Calculated properties

compound  space group  system  functional  remark  result
a free-standing (001) film of 6 cation layers cut from anatase (I41/amd) TiO2  -  2×2 cell, with 3 NH3 taken up on each face per 57 Å² cell  r²SCAN+rVV10  not checked against measurements; sensitive to the arrangement of H  average bond length of 1-fold cation-coordinated NH2 at the termination with the higher vacuum level 1.97 angstrom; average net Bader charge of NH2 with 1 cation neighbor at the higher-vacuum-level surface -0.55 e; average bond length of 1-fold cation-coordinated NH3 at the termination with the higher vacuum level 2.22 angstrom; average net Bader charge of NH3 with 1 cation neighbor at the higher-vacuum-level surface 0.08 e; mean bond length of O bound to 1 cation (at the face with the higher vacuum level) 1.70 Å; mean Bader charge of O bound to 1 cation (at the face with the higher vacuum level) -1.10 e
a free-standing (111) film of 8 cation layers cut from monoclinic (P21/c) ZrO2  -  in-plane lattice relaxed, with areas as cut, bare  r²SCAN+rVV10  not checked against measurements  average bond distance in metal layer 1 counting inward from the surface (mean of top and bottom) 2.112 angstrom; average bond distance in metal layer 2 counting inward from the surface (mean of top and bottom) 2.134 angstrom; average bond distance in metal layer 3 counting inward from the surface (mean of top and bottom) 2.135 angstrom; average bond distance in metal layer 4 counting inward from the surface (mean of top and bottom) 2.136 angstrom
trigonal niobium subnitride  P-31m  silver diffusing by the vacancy mechanism, on the Nb sublattice, in a pair with one Nb vacancy  r2SCAN  not checked against measurements  solute–vacancy binding enthalpy at 0 K (positive when the pair is bound) 0.33 eV
amorphous In-Ga-Zn oxide (In:Ga:Zn = 4:2:3)  -  O atom (bonded to 2 In and 2 Ga; 3.80 Å from the defect) at an O vacancy (charge +2; the missing O was bonded to 4 In; nearest metals In at 2.3 Å, In at 2.3 Å, In at 2.6 Å, In at 2.6 Å and In at 3.3 Å)  LAK on r²SCAN geometries  such values missed their lab check; a learned potential made the glass  nuclear quadrupole coupling constant C_Q of ¹⁷O -1.92 MHz
CH3CH(CH2)NC(CH3)NCH(CH3)CH3 on Co(0001)  -  -  rev-vdW-DF2  -  smallest bond length between C of the adsorbate and Co of the surface 2.07 angstrom; smallest bond length between N of the adsorbate and Co of the surface 1.97 angstrom; carbon–hydrogen bond length in the adsorbate 1.14 angstrom; longest C-C bond length in the adsorbate 1.54 angstrom; longest C-N bond length in the adsorbate 1.51 angstrom
gaseous IrMe3⁻  -  doublet, anion of: trimethyliridium  ωB97X-D3(BJ)  -  smallest iridium–carbon internuclear separation (central atom to ligand) 2.003 angstrom; maximum centre-to-ligand Ir–C distance 2.109 angstrom; C-Ir-C bond angle (min.) 94 deg; max. bond angle C-Ir-C 155 deg
hydrogenated amorphous silicon carbide (a-SiC:H, 42 at.% H, Si40C44H60 cell)  -  reaction Si-C + H2O → Si-OH + H-C of one molecule with one Si-C bond, r(Si–C) = 1.92 Å, one bond selected for low ETS, attacked Si CN = 1 (H) + 3 (C), leaving C CN = 4 (Si), θ(Si–C–Si) = 82°/110°/130° to this bond  PBE0-D3(BJ) on r²SCAN+rVV10 geometries  the same calculation in r2SCAN+rVV10 missed its lab check on reaction energies; the glass is a bond-switching model  energy of reaction from the separated gas molecule and glass, negative when energetically favored -1.16 eV
P21/c Hf0.5Zr0.5O2 with 12.5% of the cations replaced by Dy, charge-balanced by O vacancies at 3.12% site concentration  -  stress-free, Hf14Zr14Dy4O62 SQS supercell, one configuration  HSE06  not checked against measurements  mean optical dielectric constant 4.27
an O vacancy near the interface of amorphous Al2O3 on amorphous InGa3Zn2O8  -  2.0 Å into the amorphous Al2O3 from interface 1, total charge +2, reaction: H in the O vacancy + H on a nearby anion → the vacancy + H2  HISS + transition-state theory with a kT/h prefactor  one path at one site in one model; not checked against measurements  log10 of the ZPE-corrected forward rate constant in s⁻¹ at 125 °C -8.7; log10 of the ZPE-corrected forward rate constant in s⁻¹ at 400 °C 0.3; zero-point-corrected log10 of the reverse reaction rate in s⁻¹ at 125 °C 5.4; zero-point-corrected log10 of the reverse reaction rate in s⁻¹ at 400 °C 8.7
Cl-terminated Si0.75Ge0.25(001)-(2×1) at the in-plane lattice parameter of Si (−1.0% strain)  -  reaction SiCl2(g) + Cl* → SiCl3* (insertion in a surface bond) at a surface Si atom, surface supercell of 2.36 nm²  transition-state theory on ωB97M-V//r²SCAN+rVV10  not checked against measurements; one random arrangement of the alloy  log₁₀ of the rate of crossing the barrier from the gas, per free site, in s⁻¹, at p = 1 Torr and T = 400 °C -0.9; log₁₀ of the rate of crossing the barrier from the gas, per free site, in s⁻¹, at p = 1 Torr and T = 600 °C -0.4; log₁₀ of the rate of crossing the barrier from the gas, per free site, in s⁻¹, at p = 1 Torr and T = 800 °C 0.0; log₁₀ of the rate of crossing the barrier from the gas, per free site, in s⁻¹, at p = 1 Torr and T = 1000 °C 0.3; log10 of the surface reaction rate constant in s⁻¹, starting from the adsorbed state, at 400 °C 7.8; log10 of the surface reaction rate constant in s⁻¹, starting from the adsorbed state, at 600 °C 8.6
a-InGaZnO4 (cooling rate 270 K/ps)  -  Zn atom (bonded to 4 O; 4.00 Å from the defect) at interstitial H (charge -1; as H on metal; nearest metals Ga at 1.6 Å, Zn at 2.3 Å, Zn at 2.5 Å, In at 3.1 Å and Ga at 3.1 Å)  LAK on r²SCAN geometries  such values missed their lab check; a learned potential made the glass; usually not the lowest form at this charge  QCC C_Q for Zn-67 -19.5 MHz
cubic elemental rhodium  Fm-3m  boron in an interstitial position, ground-state configuration, B adjacent to 6 Rh  r2SCAN  -  lowest of the three local vibrational mode energies of B (host atoms fixed) 78 meV; ħω_2 of B in the frozen host (ω1 ≤ ω2 ≤ ω3) 78 meV; highest vibrational mode energy ħω of B (host atoms fixed) 78 meV